{"compound": "tetragonal Nb2CrMn", "space_group": "P4/mmm", "system": "neutral Nb vacancy, 32-atom cell", "method": "DFT-LDA", "DOS near EF (about ±0.4 eV) [states/eV per atom]": 1.038}
{"compound": "monoclinic SrMg8Zn4", "space_group": "C2/m", "method": "DFT-LDA", "remark": "doubtful", "DOS near EF (about ±0.4 eV) [states/eV per atom]": 0.391}
{"compound": "cubic ScMnFe4", "space_group": "F-43m", "system": "neutral Fe on the Mn site, 24-atom cell", "method": "r2SCAN meta-GGA", "DOS near EF (about ±0.4 eV) [states/eV per atom]": 1.083, "spin polarisation in the vicinity of the Fermi level [%]": -59.36, "net μ_spin per cell [Bohr magnetons]": 50.83, "maximum local spin moment [Bohr magnetons]": 3.852}
{"compound": "orthorhombic MgCu3O4", "space_group": "Cmmm", "method": "DFT (PBEsol)", "DOS near EF (about ±0.4 eV) [states/eV per atom]": 0.475, "spin polarisation in the vicinity of the Fermi level [%]": -4.19, "maximum local spin moment [Bohr magnetons]": 0.611}